- orthorhombic SnGeO4 (space group P21212, #18): DFT-PBE average volume per atom 10.9 Å3/atom